the gas-phase ion-pair formation e⁻ + Si(OtBu)3 → Si(OtBu)2⁺ + OtBu⁻ + e⁻ by ωB97M-V//ωB97X-D3(BJ) (remark: not checked against measurements) -> thermodynamic threshold energy at 0 K 8.99 eV
the gas-phase dissociative ionization e⁻ + NsBu2 → CH3CH2CH(CH3)NC(CH3)CH2CH3 + H⁺ + 2 e⁻, parent molecule: di-sec-butylaminyl radical by B2GP-PLYP-D3(BJ)//ωB97X-D3(BJ) (remark: not checked against measurements) -> thermodynamic threshold energy at 0 K 14.71 eV
loss of neutral OH on electron ionization of gas-phase Ni(OH) to leave Ni⁺ and 2 free electrons by CCSD(T)//ωB97X-D3(BJ) (remark: not checked against measurements; spin-contaminated) -> thermodynamic threshold energy at 0 K 11.04 eV
gas-phase ion-pair dissociation e⁻ + CHF2OCH3 → CHF2OCH2⁺ + H⁻ + e⁻, parent molecule: difluoromethyl methyl ether by B2GP-PLYP-D3(BJ)//ωB97X-D3(BJ) (remark: not checked against measurements) -> thermodynamic threshold energy at 0 K 11.39 eV